Simulation summary

Formula & System & Functional & Remark & Theoretical thin-slab band gap including surface states before the reaction [eV] & ε_HOMO of the starting slab relative to the vacuum level [eV] & Lowest unoccupied orbital energy of the unreacted slab on the vacuum scale [eV] & Theoretical thin-slab band gap with surface states for the product surface after any gaseous product has desorbed [eV] & E_HOMO (slab, vs. vacuum, after reaction, any gas product removed) [eV] & Slab LUMO energy relative to vacuum after the reaction step (any gaseous product removed) [eV] \\
\hline
otherwise clean AlAs(110) & reaction AsH3(g) + Cl* → AsH2* + HCl(g) (exchange with a surface group; the molecule's H atom bonds to the surface group's Cl atom, and the rest of the molecule stays on the surface) at a surface Al atom, a neighbouring As bears H, 1.36 nm² cell & HSE06-D3(BJ)//r²SCAN+rVV10 & its k-points omit Γ, so the gap may be too wide & 2.27 & -6.17 & -3.89 & 2.08 & -5.94 & -3.86 \\